{"formula": "Ga3Al2P3Sb2", "sg": "R3m", "case": "Se substituting for Sb (next to 4 Ga), 1 in 8", "xc": "PET-OMat-S (machine-learned potential)", "substitution energy [eV]": -0.78}
{"formula": "CoFe2MnNi2", "sg": "P4mm", "case": "(110)-oriented surface, film thickness 6.9 Å", "xc": "DFT (PBEsol)", "net moment [μB/atom]": 1.89}
{"formula": "InO4Pd2", "sg": "I4_1/a", "case": "neutral interstitial H atom (H_i), 28-atom simulation cell", "xc": "r2SCAN meta-GGA", "largest shift of a host atom [Å]": 0.387}
{"formula": "AlC2Nb4Si", "sg": "P-6m2", "case": "As incorporated on the Si sublattice (AsSi), sublattice concentration 1/4", "xc": "r2SCAN meta-GGA", "density of states within about 0.4 eV of the Fermi level [states/eV per atom]": 0.343}
{"formula": "Ba2BrInO3", "sg": "P4/nmm", "xc": "DFT-LDA", "computed band gap [eV]": 1.89}
{"formula": "Li2MgO4Ti", "sg": "I-4m2", "case": "(100)-oriented surface, film thickness 4.0 Å", "xc": "WC", "electron affinity [eV]": 2.00}
{"formula": "Hf4ZnGa", "sg": "P4/mcc", "xc": "r2SCAN meta-GGA", "density of states within about 0.4 eV of the Fermi level [states/eV per atom]": 1.031}
{"formula": "WCr4Al", "sg": "F-43m", "case": "Co substituting for Cr, 1 in 16", "xc": "DFT-LDA", "remark": "doubtful: it includes the strain energy of another functional's geometry", "substitution energy [eV]": 0.18}